1. low-density a-InGaZnO₄ (ρ = 5.53 g/cm³), In atom (bonded to 5 O; 3.46 Å from the defect) at interstitial H (charge +1; as a hydroxyl; nearest metals In at 2.5 Å, In at 2.6 Å, Ga at 2.9 Å, In at 3.2 Å and In at 3.5 Å): HSE06 on r2SCAN geometries (remark: such values missed their lab check, which had only other elements; a learned potential made the glass) ¹¹⁵In quadrupole coupling C_Q (eQV_zz/h) -148 MHz
2. amorphous ternary oxide containing indium and zinc in a mole ratio of 5 to 1, In atom (bonded to 5 O; 3.41 Å from the defect) at interstitial H (charge -1; as a hydroxyl; nearest metals Zn at 2.5 Å, In at 2.6 Å, In at 2.9 Å, In at 2.9 Å and In at 3.0 Å): LAK on r2SCAN geometries (remark: such values missed their lab check, which had only other elements; a learned potential made the glass; it may ionize in a larger cell; metals trap two of the electrons, and in HSE06 such forms are almost never as stable as charge +1) ¹¹⁵In quadrupole coupling C_Q (eQV_zz/h) 216 MHz
3. amorphous In-Ga-Zn oxide (In:Ga:Zn = 4:1:1), In atom (bonded to 6 O at 2.13 to 2.30 Å), defect-free, quenched sample 7: r²SCAN (remark: such values missed their lab check, which had only other elements; a learned potential made the glass) ¹¹⁵In quadrupole coupling C_Q (eQV_zz/h) 142 MHz, EFG asymmetry parameter η 0.71
4. amorphous ternary oxide containing indium and zinc in a mole ratio of 1 to 1, In atom (bonded to 5 O and 1 H; to 6 O without the defect; 2.44 Å from the defect) at an O vacancy with one H 4.2 Å away (charge +1; as H on metal; the missing O was bonded to 3 In and 1 Zn; the metals nearest to the vacant site are In at 2.0 Å, In at 2.3 Å, In at 2.5 Å, Zn at 2.6 Å and Zn at 2.6 Å): r²SCAN (remark: such values missed their lab check, which had only other elements; a learned potential made the glass) ¹¹⁵In quadrupole coupling C_Q (eQV_zz/h) -356 MHz, EFG asymmetry parameter η 0.48
5. amorphous ternary oxide containing indium and gallium in a mole ratio of 2 to 1, In atom (bonded to 5 O; 3.48 Å from the defect) at interstitial H (charge -1; as H on metal; nearest metals Ga at 1.6 Å, In at 2.1 Å, Ga at 3.0 Å, Ga at 3.1 Å and Ga at 3.4 Å): HSE06 on r2SCAN geometries (remark: such values missed their lab check, which had only other elements; a learned potential made the glass; usually not the lowest form at this charge; the sign means little, as η is near 1) ¹¹⁵In quadrupole coupling C_Q (eQV_zz/h) -211 MHz
6. amorphous ternary oxide containing indium and gallium in a mole ratio of 3 to 1, In atom (bonded to 6 O; 3.24 Å from the defect) at interstitial H (charge -1; as H on metal; nearest metals In at 1.9 Å, In at 2.0 Å, Ga at 2.7 Å, In at 3.2 Å and In at 3.2 Å): LAK on r2SCAN geometries (remark: such values missed their lab check, which had only other elements; a learned potential made the glass; usually not the lowest form at this charge; includes a lasting rearrangement of the glass) ¹¹⁵In quadrupole coupling C_Q (eQV_zz/h) -93 MHz
7. amorphous ternary oxide containing indium and zinc in a mole ratio of 2 to 1, In atom (bonded to 5 O at 2.09 to 2.22 Å), quenched, defect-free, sample ID 7: r²SCAN (remark: such values missed their lab check, which had only other elements; a learned potential made the glass; the sign means little, as η is near 1) ¹¹⁵In quadrupole coupling C_Q (eQV_zz/h) 158 MHz, EFG asymmetry parameter η 0.98
8. amorphous In2O3, In atom (bonded to 6 O at 2.06 to 2.28 Å), defect-free, quenched sample 7: r²SCAN (remark: such values missed their lab check, which had only other elements; a learned potential made the glass) ¹¹⁵In quadrupole coupling C_Q (eQV_zz/h) -173 MHz, EFG asymmetry parameter η 0.53